Calculations on Ca3Ni7B2 (space group R-3m, rhombohedral) with r2SCAN yield a second-order elastic constant C11 of 200 GPa, a second-order elastic constant C12 of 72.3 GPa, a second-order elastic constant C13 of 65.3 GPa, a second-order elastic constant C33 of 224 GPa, a second-order elastic constant C44 of 49.5 GPa and a second-order elastic constant C14 of 6.9 GPa. With r2SCAN, we obtain for LaYAgAu (space group F-43m, cubic) a second-order elastic constant C11 of 103 GPa, a second-order elastic constant C12 of 57.3 GPa and a second-order elastic constant C44 of 17.2 GPa. Calculations on LaTi2Al20 (space group Fd-3m, cubic) with r2SCAN yield a second-order elastic constant C11 of 171 GPa, a second-order elastic constant C12 of 53.4 GPa and a second-order elastic constant C44 of 75.2 GPa. Calculations on Y6SiTe5 (space group C2/m, monoclinic) with r²SCAN+rVV10 yield a second-order elastic constant C46 of 19.1 GPa. With r2SCAN, we obtain for NaLiGe4O9 (space group Pca21, orthorhombic) a second-order elastic constant C44 of 54.4 GPa, a second-order elastic constant C55 of 45.9 GPa and a second-order elastic constant C66 of 54.3 GPa. With r2SCAN, we obtain for Sr2In3Sn (space group Cm, monoclinic) a second-order elastic constant C46 of -4.5 GPa. With r²SCAN+U, we obtain for CuNiFe4O8 (space group C2/m, monoclinic) a second-order elastic constant C46 of 14.4 GPa. With r2SCAN, we obtain for MgAg6Ge (space group P4/mmm, tetragonal) a second-order elastic constant C11 of 140 GPa, a second-order elastic constant C12 of 49.4 GPa, a second-order elastic constant C13 of 82.8 GPa, a second-order elastic constant C33 of 110 GPa, a second-order elastic constant C44 of 39.4 GPa and a second-order elastic constant C66 of 3.5 GPa. With r²SCAN+rVV10, we obtain for La6Bi3SbAs2 (space group C2/m, monoclinic) a second-order elastic constant C46 of -9.1 GPa. With r2SCAN, we obtain for ZrTi4S8 (space group R-3m, rhombohedral) a second-order elastic constant C11 of 161 GPa, a second-order elastic constant C12 of 35.3 GPa, a second-order elastic constant C13 of 44.4 GPa, a second-order elastic constant C33 of 119 GPa, a second-order elastic constant C44 of 52.3 GPa and a second-order elastic constant C14 of -15.6 GPa. With r2SCAN, we obtain for TiZnSn (space group Amm2) a second-order elastic constant C11 of 158 GPa, a second-order elastic constant C12 of 79.5 GPa, a second-order elastic constant C13 of 69.1 GPa, a second-order elastic constant C22 of 172 GPa, a second-order elastic constant C23 of 65.5 GPa and a second-order elastic constant C33 of 158 GPa. With r2SCAN, we obtain for Pr2Cu2Cd (space group C2/m) a second-order elastic constant C46 of 0.1 GPa. With r2SCAN, we obtain for Gd5Pt2In4 (space group Pbam, orthorhombic) a second-order elastic constant C44 of 41.4 GPa, a second-order elastic constant C55 of 50.0 GPa and a second-order elastic constant C66 of 35.6 GPa. Calculations on Ba4Bi3F17 (space group P1) with r2SCAN yield a second-order elastic constant C24 of 6.4 GPa, a second-order elastic constant C25 of 3.4 GPa, a second-order elastic constant C26 of -4.7 GPa, a second-order elastic constant C34 of -7.3 GPa, a second-order elastic constant C35 of 0.8 GPa and a second-order elastic constant C36 of 0.5 GPa. With r2SCAN, we obtain for BaSr2Ag6 (space group P6/mmm) a second-order elastic constant C11 of 78.2 GPa, a second-order elastic constant C12 of 46.4 GPa, a second-order elastic constant C13 of 25.0 GPa, a second-order elastic constant C33 of 42.3 GPa and a second-order elastic constant C44 of 18.6 GPa. Calculations on Ba3CoSb2O9 (space group P-3m1) with r²SCAN+U yield a second-order elastic constant C11 of 258 GPa, a second-order elastic constant C12 of 83.1 GPa, a second-order elastic constant C13 of 74.1 GPa, a second-order elastic constant C33 of 277 GPa, a second-order elastic constant C44 of 70.0 GPa and a second-order elastic constant C14 of 15.0 GPa.